Compound, System, Theory, Remark, CN_eff(Bi), Maximum atomic displacement of Bi relative to its ideal position [Å], Mean distance between titanium and its coordinating neighbours [Å], Shortest bond distance involving titanium [Å], CN_eff(Ti), Maximum atomic displacement of Ti relative to its ideal position [Å]
perovskite SrTiO3 with 4 Sr replaced by Bi and 4 Ti by Sc in a supercell of 8 formula units, "one SQS realization, σ = 0, space group Cc", r2SCAN+rVV10, not checked against measurements, 5.2, 0.68, 1.934, 1.819, 5.2, 0.26